DFT results

potassium difluorodioxoiodate (100) surface (Pca2_1), slab thickness = 8.3 Å by r2SCAN+D4 -> surface energy σ 0.3 J/m²
Ti3Sn6S6PSe11 (Cm) by r2SCAN+D3(BJ) -> DOS near EF (about ±0.4 eV) 0.382 states/eV per atom
SrInBi2 (P4/mmm) by DFT (r2SCAN) -> lattice parameter a 5.067 Å, cell parameter along the c axis 4.873 Å
Fe5Ga (Cmmm) by HSE12 -> calculated electronic band gap 0.0 eV
Ca2Ir4Ga3Sn (P-4m2), Vac_{Ga}⁰ defect (5-fold site), 30 atoms per supercell by DFT (r2SCAN) -> DOS near EF (about ±0.4 eV) 0.486 states/eV per atom
BaGeTe3 (P-1) by DFT (LDA) (remark: doubtful: it includes the strain energy of another functional's geometry) -> enthalpy of formation -0.7 eV/atom
Zr3Pd2Zn (P4mm), Vac_{Pd}⁰ defect (13-fold site), 24 atoms per supercell by r2SCAN+SOC -> DOS near EF (about ±0.4 eV) 0.764 states/eV per atom
La2YLuO4Te2 (Amm2) by DFT (PBEsol) -> me* 4.26 m_e
HfWC (P31m) by DFT (r2SCAN) -> DOS near EF (about ±0.4 eV) 0.429 states/eV per atom
MgCdSSe (010) surface (Cm), slab thickness = 8.3 Å by HISS -> electron affinity 3.4 eV
Sc2W2C3 (C2/m) by DFT (r2SCAN) -> minimum nearest-neighbour distance 2.034 Å
Ca3CuIn3Si2 (10-10) surface (P-62m), slab thickness = 6.2 Å by hybrid DFT (HSE06) -> work function Φ 3.5 eV